Computed values

| compound | space group | method | bulk modulus [GPa] | observed |
|---|---|---|---|---|
| magnesium nickel oxide (Mg3NiO4) | Pm-3m, cubic | r2SCAN+U | 175 | - |
| GeS (germanium monosulfide) | Pmmn, orthorhombic | r2SCAN+rVV10 | 23 | GeS (alpha-SnS type, Pnma): bulk modulus 40.7 GPa |
| SiTeO5 | C2/c, monoclinic | r2SCAN | 108 | - |
| scandium aluminum oxide (Sc7Al9O24) | Cm, monoclinic | r2SCAN | 225 | - |
| thallium yttrium oxide (TlYO2) | R-3m, rhombohedral | r2SCAN | 95 | - |
| Mn-Ir-Au compound Mn2Ir3Au2 | I4/mmm, tetragonal | r2SCAN | 189 | - |
| RhPtP | F-43m | r2SCAN | 236 | - |
| zinc platinum vanadium oxide (ZnPtV2O8) | Pnnm, orthorhombic | r2SCAN+U | 92 | - |